DFT results

At the harmonic transition-state theory on optB88-vdW//rev-vdW-DF2 level, the reaction HI* → H* + I* on Al/Ni-terminated NiAl(110) precovered with 10.7 O per nm² (surface cell area 0.94 nm²) (remark: the same calculation in rev-vdW-DF2 missed its lab check on clean surfaces' barriers; the surface itself rearranges; any barrier to entering the layer is left out; the saddle is mainly another motion than the bond's breaking) shows a common logarithm of the reaction probability per surface collision from the gas phase at 300 °C, layer blocking not included of -0.5.

At the harmonic transition-state theory on RPBE//rev-vdW-DF2 level, the reaction Si2Cl6* → 2 SiCl3* on Si-terminated NbSi2(10-12) precovered with 3.9 CH3O per nm² (surface cell area 1.53 nm²) (remark: the surface itself rearranges; the layer rearranges into a higher form than its reference, and a lower one may exist; only an estimate, as no saddle converged; may be too fast, as any rise to the separated fragments isn't counted) shows a common logarithm of the reaction probability per surface collision from the gas phase at 300 °C, layer blocking not included of -27.9.

At the harmonic transition-state theory on optB88-vdW//rev-vdW-DF2 level, the reaction O2* → 2 O* on Ru(0001) precovered with 2.9 tmm per nm² (1.02 nm² cell, tmm: trimethylenemethane) (remark: the same calculation in rev-vdW-DF2 missed its lab check on clean surfaces' barriers; any barrier to entering the layer is left out; no saddle, as the path falls straight to the products) shows a common logarithm of the reaction probability per surface collision from the gas phase at 300 °C, layer blocking not included of 0.0.

At the harmonic transition-state theory on RPBE//rev-vdW-DF2 level, the reaction TiCpCl3* → Ti(cyclo[CCHCHCHCH])Cl3* + H* on Si-terminated C54-TiSi2(111) precovered with 7.3 CH3 per nm² (surface cell area 1.36 nm²) (remark: the surface itself rearranges; counts from the reactant's rearranged layer; the top may be too high, as its layer is in a higher form than the reactant's; may include a further rebuilding of the surface; may be too fast, as any rise to the separated fragments isn't counted) shows a common logarithm of the reaction probability per surface collision from the gas phase at 300 °C, layer blocking not included of -38.9.

According to harmonic transition-state theory on rev-vdW-DF2, the reaction Mo(CH2CHCH2)Cp(CO)2* → Mo(CH2CHCH)Cp(CO)2* + H* on Mo(110) precovered with 2.9 CH2CHCH2 per nm² (1.75 nm² cell) (remark: this method missed its lab check on clean surfaces' barriers; the layer rearranges into a higher form than its reference, and a lower one may exist; the search may have missed a lower arrangement of the layer; only an estimate, as no saddle converged; may be too fast, as any rise to the separated fragments isn't counted) has a common logarithm of the reaction probability per surface collision from the gas phase at 300 °C, layer blocking not included of 0.0.

At the harmonic transition-state theory on optB88-vdW//rev-vdW-DF2 level, the bond-breaking step Rh(CH2CHCH2)3* → Rh(CH2CHCH2)2(CH2CHCH)* + hydrogen adatom on rhodium (111) with a preadsorbed NH density of 5.7 nm⁻² (surface cell area 1.57 nm²) (remark: the same calculation in rev-vdW-DF2 missed its lab check on clean surfaces' barriers; the barrier may be too low, as DFT didn't follow the whole path; any barrier to entering the layer is left out; DFT didn't follow the whole path; may be too fast, as any rise to the separated fragments isn't counted) shows a common logarithm of the reaction probability per surface collision from the gas phase at 300 °C, layer blocking not included of -5.6.

According to harmonic transition-state theory on r²SCAN+rVV10//rev-vdW-DF2, C2H2(ads) → 2 CH(ads) on Ir(111) with 16.5 preadsorbed Si atoms per nm² (surface cell area 1.03 nm²) (remark: the same calculation in rev-vdW-DF2 missed its lab check on clean surfaces' barriers; the layer has a lower arrangement that the search missed; the surface itself rearranges; the layer is metastable) has a log10 of the reactive sticking coefficient at 300 °C of 0.0.

At the harmonic transition-state theory on r²SCAN+rVV10//rev-vdW-DF2 level, the reaction Cu(hfac)(vtms)* → Cu(hfac)* + vtms* on Al-terminated θ-CuAl2(001) precovered with 15.9 Al per nm² (1.83 nm² cell, hfac: hexafluoroacetylacetonate, vtms: vinyltrimethylsilane, SiC5H12) (remark: the same calculation in rev-vdW-DF2 missed its lab check on clean surfaces' barriers; the surface itself rearranges; only an estimate, as no saddle converged; may be too fast, as any rise to the separated fragments isn't counted; further bonds break past the saddle) shows a log10 of the reactive sticking coefficient at 300 °C of 0.0.

At the harmonic transition-state theory on rev-vdW-DF2 level, the dissociation of adsorbed MoCl5 into adsorbed MoCl4 and Cl on H-covered, Si-terminated tetragonal MoSi2(112) (7.3 H nm⁻²) (surface cell area 1.24 nm²) (remark: this method missed its lab check on clean surfaces' barriers; the surface itself rearranges; the layer rearranges into a higher form than its reference, and a lower one may exist; may be too fast, as any rise to the separated fragments isn't counted) shows a common logarithm of the reaction probability per surface collision from the gas phase at 300 °C, layer blocking not included of 0.0.

At the harmonic transition-state theory on rev-vdW-DF2 level, the reaction Ru(acac)2(CO)2* → Ru(CH3C(O)CC(CH3)O)(acac)(CO)2* + H* on Al-terminated RuAl(100) precovered with 1.9 acac per nm² (1.61 nm² cell, acac: acetylacetonate) (remark: this method missed its lab check on clean surfaces' barriers; the barrier may be too high, as the path starts above the reactants' lowest state; any barrier to entering the layer is left out; may be too fast, as any rise to the separated fragments isn't counted) shows a common logarithm of the reaction probability per surface collision from the gas phase at 300 °C, layer blocking not included of 0.0.

At the harmonic transition-state theory on RPBE//rev-vdW-DF2 level, MoCl5* dissociation into MoCl4* and Cl* on Si-terminated Mo3Si(110) with 5.2 preadsorbed I atoms per nm² (surface cell area 1.35 nm²) (remark: any barrier to entering the layer is left out; may be too fast, as any rise to the separated fragments isn't counted) shows a common logarithm of the reaction probability per surface collision from the gas phase at 300 °C, layer blocking not included of -6.2.

At the harmonic transition-state theory on r²SCAN+rVV10//rev-vdW-DF2 level, the reaction CoCp2* → Co(cyclo[CCHCHCHCH])(Cp)* + H* on Co/Si-terminated CoSi(100) precovered with 20.5 Co per nm² (surface cell area 1.56 nm²) (remark: the same calculation in rev-vdW-DF2 missed its lab check on clean surfaces' barriers; the energy of spin polarization is rev-vdW-DF2's; the slab's lower magnetic state isn't used; may be too fast, as any rise to the separated fragments isn't counted) shows a log10 of the reactive sticking coefficient at 300 °C of 0.0.

At the harmonic transition-state theory on rev-vdW-DF2 level, the reaction Si2H6* → SiH3SiH2* + H* on Ru/Si-terminated CsCl-type RuSi(110) (remark: this method missed its lab check on barriers; it probably has a faster way to split) shows a log10 of the reactive sticking coefficient at 300 °C of 0.0.